DFT results

We ran DFT (PBEsol) on C2SiTi (P-4m2, no. 115) (uniaxially strained by -1% along [001]) (remark: without LO-TO splitting) and found that its maximum zone-center phonon frequency (no LO-TO splitting) is 808 cm⁻¹.

When Ga2InP2Sb (Imm2, no. 44) (uniaxially strained by -0.75% along [010]) is calculated with DFT (r2SCAN) (remark: without LO-TO splitting), the maximum zone-center phonon frequency (no LO-TO splitting) is 338 cm⁻¹.

We ran DFT (PBEsol) on Ba2ZnAu (P3m1) (remark: without LO-TO splitting) and found that its maximum zone-center phonon frequency (no LO-TO splitting) is 127 cm⁻¹.

We ran PET-OMat-S (machine-learned potential) on SrAgZnGa (R3m) (remark: without LO-TO splitting) and found that its maximum zone-center phonon frequency (no LO-TO splitting) is 176 cm⁻¹.

When monoclinic hafnium oxide (P2_1/c, no. 14) ((010) plane strained biaxially by +2%) is calculated with DFT (r2SCAN) (remark: without LO-TO splitting), the maximum zone-center phonon frequency (no LO-TO splitting) is 772 cm⁻¹. Experiment gives unstrained HfO2 (monoclinic, P21/c) a highest zone-centre phonon of 774 cm⁻¹ (highest Raman-active mode, Raman spectroscopy).

When InO2Rb (R-3m, no. 166) is calculated with DFT (r2SCAN) (remark: without LO-TO splitting), the maximum zone-center phonon frequency (no LO-TO splitting) is 481 cm⁻¹.

We ran DFT (PBEsol) on Cu2NiO4Zr (P2/m, no. 10) (remark: without LO-TO splitting) and found that its maximum zone-center phonon frequency (no LO-TO splitting) is 693 cm⁻¹.

When AlGa4InSb6 (P3m1, no. 156) is calculated with DFT (PBEsol) (remark: without LO-TO splitting), the maximum zone-center phonon frequency (no LO-TO splitting) is 317 cm⁻¹.

We ran DFT (PBEsol) on Cu2Hf3Rh (P4/mmm, no. 123) (remark: without LO-TO splitting) and found that its maximum zone-center phonon frequency (no LO-TO splitting) is 153 cm⁻¹.

We ran PET-OMat-S (machine-learned potential) on Cr3FeMo2 (R-3m, no. 166) (remark: without LO-TO splitting) and found that its maximum zone-center phonon frequency (no LO-TO splitting) is 374 cm⁻¹.

We ran DFT (PBEsol) on Ta5Ru (C2/m) (remark: without LO-TO splitting) and found that its maximum zone-center phonon frequency (no LO-TO splitting) is 205 cm⁻¹.

We ran PET-OMAD-S (machine-learned potential) on Cd5S4Se (I-4, no. 82) (remark: without LO-TO splitting) and found that its maximum zone-center phonon frequency (no LO-TO splitting) is 286 cm⁻¹.

We ran EAM (force field) on CoZr3 (Cmcm, no. 63) (strained +2.25% in shear between [010] and [001]) (remark: doubtful: it relaxed to a cell whose proportions differ from the given one's by over 8%; without LO-TO splitting) and found that its maximum zone-center phonon frequency (no LO-TO splitting) is 239 cm⁻¹.

We ran DFT (PBEsol) on Pb5Se4Te (R-3m) (remark: without LO-TO splitting) and found that its maximum zone-center phonon frequency (no LO-TO splitting) is 144 cm⁻¹.

We ran DFT (r2SCAN) on Heusler AlPd2Zr ((001) plane strained biaxially by +1%) (remark: without LO-TO splitting) and found that its maximum zone-center phonon frequency (no LO-TO splitting) is 251 cm⁻¹.

We ran DFT (PBEsol) on NbSi2Ta2 (P4/mbm, no. 127) (remark: without LO-TO splitting) and found that its maximum zone-center phonon frequency (no LO-TO splitting) is 472 cm⁻¹.

When B2BaO7Sb2 (R32, no. 155) is calculated with DFT (PBEsol) (remark: without LO-TO splitting), the maximum zone-center phonon frequency (no LO-TO splitting) is 996 cm⁻¹.

When AlGa2InP4 (I-4, no. 82) is calculated with PET-OMAD-S (machine-learned potential) (remark: without LO-TO splitting), the maximum zone-center phonon frequency (no LO-TO splitting) is 412 cm⁻¹.

When Ga3N8Sc5 (Pmmm, no. 47) is calculated with DFT (PBEsol) (remark: without LO-TO splitting), the maximum zone-center phonon frequency (no LO-TO splitting) is 679 cm⁻¹.

When InAl2P2As (P3m1) is calculated with GFN1-xTB (tight binding) (remark: without LO-TO splitting), the maximum zone-center phonon frequency (no LO-TO splitting) is 377 cm⁻¹.

We ran hybrid DFT (HSE06) on AlLiScZn (F-43m, no. 216) (remark: without LO-TO splitting) and found that its maximum zone-center phonon frequency (no LO-TO splitting) is 406 cm⁻¹.

When Ba2RuAgC (P4/mmm) is calculated with MACE-MPA-0 (machine-learned potential) (remark: without LO-TO splitting), the maximum zone-center phonon frequency (no LO-TO splitting) is 352 cm⁻¹.

We ran DFT (r2SCAN) on AlB2N3 (P3m1, no. 156) ((11-20) plane strained biaxially by +1%) (remark: without LO-TO splitting) and found that its maximum zone-center phonon frequency (no LO-TO splitting) is 1152 cm⁻¹.

When Al2As5In3 (R3m, no. 160) (pressurized to 2 GPa) is calculated with SevenNet-l3i5+D3(BJ) (machine-learned potential) (remark: without LO-TO splitting), the maximum zone-center phonon frequency (no LO-TO splitting) is 357 cm⁻¹.